{"compound": "underdense amorphous InGaZnO4 of density 5.24 g/cm³", "system": "Ga atom (neighbours O at 1.84, 1.87, 1.92, 2.07 and 2.09 Å; nearest metal Ga at 3.08 Å; 2.52 Å from the defect) at interstitial H (charge +1; as a hydroxyl; nearest metals Ga at 2.4 Å, Ga at 2.5 Å, Ga at 2.5 Å, Ga at 2.6 Å and Zn at 2.8 Å)", "method": "DFT (r2SCAN)", "remark": "such values missed their lab check; a learned potential made the glass", "gallium-71 quadrupolar coupling C_Q [MHz]": -19.1, "η_Q": 0.84}